Within HSE06, as a correction to r2SCAN+rVV10, the (110) facet of Zn₄TeSe₃ in I4̄2m, No. 121 (against: ZnSe) is found to have a HSE06-calculated ionization energy (IE) of 6.08 eV and an EA (HSE06) of 3.79 eV.

Within G0W0@r2SCAN, Li₂SiF₆ (lithium hexafluorosilicate) in P321, No. 150 is found to have a theoretical lowest direct energy gap at the G0W0 level including spin–orbit interaction of 14.45 eV and a theoretical energy difference between the lowest direct and fundamental quasiparticle gaps (G₀W₀ including spin–orbit coupling) of 0.00 eV.

Ti₄BN₂ in Cmcm, No. 63 was studied in DFT-r2SCAN, where its degree of elongation of the equilibrium particle shape equals 1.09, its degree of flatness of the equilibrium particle shape equals 1.05, its area fraction of the dominant facet family in the Wulff shape equals 51 %, its average surface energy of the equilibrium crystal shape equals 2.308 J m-2, its energy of formation for a particle 5 nanometres in size equals -1.223 eV per atom and its equilibrium morphology sphericity equals 0.89.

Within DFT-r2SCAN, LaSiTe₃ in R3̄, No. 148 is found to have a cell volume per atom of 37.9 Å3/atom.

rock-salt hafnium carbide in Fm3̄m, No. 225 was studied in DFT-r2SCAN, where its cell volume per atom equals 12.5 Å3/atom.

ScZr3B in Pm-3m was studied in DFT-r2SCAN, where its E_form equals -0.10 eV per atom.

antiperovskite Mn₃RhN was studied in DFT-r2SCAN, where its maximum local magnetic moment equals 3.17 μB, its saturation magnetization equals 0.00 T, its abs((N_↑ − N_↓)/(N_↑ + N_↓)) at EF equals 0.00 % and its energy advantage of parallel spin alignment over the best alternative arrangement equals -193 meV per magnetic atom.

The (100) facet of Cs₁₂Ir₃VF₂₈ in Immm, No. 71 was studied in DFT-r2SCAN, where its specific surface energy equals 0.20 J m-2.

The (102) facet of Nd₅Ni₂Sb in I4/mcm, No. 140 (ISPIN = 1) was studied in DFT-r2SCAN, where its specific surface energy equals 0.93 J m-2.

Y₃CuO in Cmcm, No. 63 was studied in DFT-PBEsol, where its cell volume per atom equals 19.6 Å3/atom.

Hf₃TiO₈ in I4̄2m, No. 121 was studied in r2SCAN+rVV10, where its magnetic moment equals 0.00 μB/atom.

Within DFT-r2SCAN, the (121̄) facet of HgS₂O₇ in P2₁/c, No. 14 is found to have a specific surface energy of 0.21 J m-2.

Within r2SCAN+rVV10, the (101) surface of Cd4GeSe6 in Cc is found to have a specific surface energy of 0.49 J m-2.

Within r2SCAN+rVV10, AgHg2BSe4 in I-42m is found to have a magnetic moment of 0.00 μB/atom.

YIn(AsO₄)₂ in I4̄m2, No. 119 was studied in a search for hops corrected in HSE06 (with a learned potential, which alone relaxed some or all structures), where its Em (Cu_i, lowest-barrier path, HSE06) equals 0.24 eV.

Within DFT-HSE06, Gd₃LuTa₁₂O₃₆ in Cm, No. 8 is found to have a theoretical bandgap of 4.90 eV.

Within DFT-r2SCAN, Ag₂GaAlO₄ in P2/m, No. 10 is found to have a magnetic moment of 0.00 μB/atom.

Na3VO4 in Pmn21 was studied in DFT-r2SCAN, where its magnetic moment equals 0.00 μB/atom.

K₂GeAs₂ in Ibam, No. 72 was studied in HSE06+D3, where its magnetic moment equals 0.00 μB/atom.

Within r2SCAN+rVV10, Sr3Au2 in R-3 is found to have a degree of elongation of the equilibrium particle shape of 1.08, a degree of flatness of the equilibrium particle shape of 1, an area fraction of the dominant facet family in the Wulff shape of 33 %, an average surface energy of the equilibrium crystal shape of 0.623 J m-2, an energy of formation for a particle 5 nanometres in size of -0.501 eV per atom and an equilibrium morphology sphericity of 0.96.

The (101) facet of CdZnGa₄S₈ in P4̄, No. 81 was studied in r2SCAN+rVV10 (remark: may be polar), where its specific surface energy equals 0.70 J m-2.

Within DFT-r2SCAN, Zr₂Sn in I4/mmm, No. 139 is found to have a volumetric mass density of 7.29 g cm⁻³, an energy above the convex hull of competing phases of 34 meV per atom, a cohesive energy (E_coh) of 5.41 eV per atom and an electronic DOS g(EF) of 0.66 per eV per atom.

La₃GaO₆ in Cmc2₁, No. 36 (start: r²SCAN) was studied in GW (G0W0@r2SCAN), where its theoretical bandgap equals 6.12 eV.

Ca₁₂Fe₈Zr₈SnSi₃O₄₈ in I4̄, No. 82 was studied in r2SCAN+U, where its cell volume per atom equals 12.8 Å3/atom.